Calculated properties

trigonal Ti4Ta7C7F2 (P3m1, no. 156) by DFT-r2SCAN → net magnetic moment 0.00 μB/atom
half-Heusler LiMgSb by r²SCANh → net magnetic moment 0.00 μB/atom
orthorhombic TiFe2SiB (Cmcm, no. 63) by DFT-r2SCAN → net magnetic moment 0.84 μB/atom
monoclinic Lu4AgCu3O12 (Pm, no. 6) by DFT-PBEsol → net magnetic moment 0.00 μB/atom
rhombohedral CsGeBr3 (R3m, no. 160) by rev-vdW-DF2 → net magnetic moment 0.00 μB/atom
Y3Pt3As2 (P-62m) by DFT-r2SCAN → net magnetic moment 0.00 μB/atom
orthorhombic NaYCu2O4 (Cmmm, no. 65) by r²SCAN+rVV10 → net magnetic moment 0.00 μB/atom
monoclinic CaFeO2Br (C2/m, no. 12) by r²SCAN+U → net magnetic moment 0.00 μB/atom
LaYOsIr3 (R-3m) by DFT-r2SCAN → net magnetic moment 0.04 μB/atom
CuAlF6 (P21/c) by DFT-PBE → net magnetic moment 0.00 μB/atom
monoclinic K2AuAsS4 (P21/m, no. 11) by r²SCAN+rVV10 → net magnetic moment 0.00 μB/atom
tetragonal NaClO4 (I41/a, no. 88) by DFT-HSE06 → net magnetic moment 0.00 μB/atom